Simulation summary

Crystal	Case	Method	Remark	¹⁷O isotropic hyperfine coupling constant [MHz]	¹⁷O axial hyperfine parameter b with A∥ = a + 2b [MHz]	¹⁷O quadrupolar coupling constant C_Q [MHz]	η_EFG	Voronoi atomic spin population ρ [electrons]	s contribution to the site's PAW-sphere spin magnetisation [electrons]
m-HfO2	Cu interstitial defect, charge 0, spin 1/2, about C1 symmetry, nucleus: O with 4 Hf at 2.09 to 2.30 Å and 1 Cu at 2.20 Å, 2.2 Å from the atom with the most spin	HSE06	this charge is never the stable one	-52.4	-10.4	1.30	0.37	0.075	0.006